DFT results

MACE-MPA-0 (machine-learned potential) run on AlIn2Ga3Sb6 in No. 157 finished: longitudinal acoustic velocity (polycrystalline average) = 3.855 km/s, transverse elastic wave velocity in the polycrystal = 2.100 km/s, Debye characteristic temperature from elastic data = 220.2 K